Simulation summary

Calculations on the reaction CCHC(C)CHCHCC* → CCHCCHCHCC* + C* on Ru(0001) with harmonic transition-state theory on r2SCAN+rVV10//rev-vdW-DF2 (remark: the same calculation in rev-vdW-DF2 missed its lab check on barriers) yield a log10 of the forward rate constant in s⁻¹ (200 °C) of 0.0, a log10 of the forward rate constant in s⁻¹ (300 °C) of 2.4, a log10 of the forward rate constant in s⁻¹ (400 °C) of 4.1 and a log10 of the backward rate constant in s⁻¹ (300 °C, per site at unit coverages) of 0.5.